Li2SrNb2O7 (space group Cmcm), -0.5% uniaxial strain along [010] / PBEsol / strain energy: 0.230 meV/atom / uniaxial stress σ (positive in tension): -1.123 GPa
AlMo (space group No. 65) / MACE-MPA-0 (machine-learned potential) / isotropic shear modulus μ (Hill approximation): 72.61 GPa / VRH-averaged elastic modulus E: 194.2 GPa / Poisson's ratio (Hill): 0.338 / longitudinal sound speed in the polycrystalline material: 6.659 km/s / vt (polycrystal): 3.298 km/s / Debye temperature (elastic): 444.0 K
ordered Sc0.5In0.5N (space group No. 123) / PBE (remark: doubtful) / directional harmonic mean hole mass ⟨1/mh*⟩⁻¹: 0.542 m_e
H2Pd2Th (space group No. 191), with the lattice vectors of ThNi2H2 / PBEsol / N(E) within ~0.2 eV of EF: 0.358 states/eV per atom